Simulation summary

[a collision-limit estimate on ωB97M(2)//PBE0-D3(BJ)] the gas-phase reaction AlH3(PMe3) → AlH3 + PMe3 (remark: not checked against measurements): log10 of the upper limit to the high-pressure-limit rate constant (s⁻¹) at 200 °C = 5.4, log10 of the upper limit to the high-pressure-limit rate constant (s⁻¹) at 300 °C = 7.4, log10 of the upper limit to the high-pressure-limit rate constant (s⁻¹) at 400 °C = 8.8
[a collision-limit estimate on CCSD(T)//PBE0-D3(BJ)] gas-phase reaction Zr(OMe)4(OH2) → Zr(OMe)4 + H2O (remark: not checked against measurements): log10 of the upper limit to the high-pressure-limit rate constant (s⁻¹) at 200 °C = 12.2, log10 of the upper limit to the high-pressure-limit rate constant (s⁻¹) at 300 °C = 12.9
[a collision-limit estimate on CCSD(T)//PBE0-D3(BJ)] the gas-phase reaction HfH(NMe2)3 → Hf(NMe2)3 + H (remark: not checked against measurements): log10 of the upper limit to the high-pressure-limit rate constant (s⁻¹) at 200 °C = -21.6, log10 of the upper limit to the high-pressure-limit rate constant (s⁻¹) at 300 °C = -14.9, log10 of the upper limit to the high-pressure-limit rate constant (s⁻¹) at 400 °C = -10.2
[a collision-limit estimate on CCSD(T)//PBE0-D3(BJ)] gas-phase reaction Ti(NMe2)3(OiPr) → Ti(NMe2)3 + OiPr (remark: not checked against measurements): log10 of the upper limit to the high-pressure-limit rate constant (s⁻¹) at 200 °C = -32.3, log10 of the upper limit to the high-pressure-limit rate constant (s⁻¹) at 300 °C = -23.3, log10 of the upper limit to the high-pressure-limit rate constant (s⁻¹) at 400 °C = -16.9
[a collision-limit estimate on ωB97M-V//PBE0-D3(BJ)] gas-phase reaction PMe2(CF3) → PMe2 + CF3 (remark: not checked against measurements): log10 of the upper limit to the high-pressure-limit rate constant (s⁻¹) at 200 °C = -16.7, log10 of the upper limit to the high-pressure-limit rate constant (s⁻¹) at 300 °C = -10.4, log10 of the upper limit to the high-pressure-limit rate constant (s⁻¹) at 400 °C = -6.1
[a collision-limit estimate on r2SCAN-D4//PBE0-D3(BJ)] gas-phase reaction RhCl2 → RhCl + Cl (remark: not checked against measurements; spin-orbit coupling is treated only roughly): log10 of the upper limit to the high-pressure-limit rate constant (s⁻¹) at 200 °C = -21.0, log10 of the upper limit to the high-pressure-limit rate constant (s⁻¹) at 300 °C = -14.5, log10 of the upper limit to the high-pressure-limit rate constant (s⁻¹) at 400 °C = -9.8
[a collision-limit estimate on ωB97M(2)//PBE0-D3(BJ)] gas-phase reaction TiBr(OMe)3 → TiBr(OMe)2 + OMe (remark: not checked against measurements): log10 of the upper limit to the high-pressure-limit rate constant (s⁻¹) at 200 °C = -23.5, log10 of the upper limit to the high-pressure-limit rate constant (s⁻¹) at 300 °C = -15.9, log10 of the upper limit to the high-pressure-limit rate constant (s⁻¹) at 400 °C = -10.5
[a collision-limit estimate on CCSD(T)//PBE0-D3(BJ)] gas-phase reaction RuI4 → RuI3 + I (remark: not checked against measurements; the program warned about an electronic state): log10 of the upper limit to the high-pressure-limit rate constant (s⁻¹) at 200 °C = -2.2, log10 of the upper limit to the high-pressure-limit rate constant (s⁻¹) at 300 °C = 1.4, log10 of the upper limit to the high-pressure-limit rate constant (s⁻¹) at 400 °C = 4.0